DFT results

At the rev-vdW-DF2 level, the reaction MoCp2Cl2* + SiH3* → MoCp2Cl* + SiH3Cl* on Mo(110) (remark: this method puts whole depositions too far uphill) shows a reaction energy (each species adsorbed separately) of -2.30 eV.
At the rev-vdW-DF2 level, the elementary step CH2C(C)C(CH3)CO* + O* → CHC(C)C(CH3)CO* + OH* on Ru(10-15) (remark: not checked against measurements) shows a reaction energy (each species adsorbed separately) of 0.62 eV.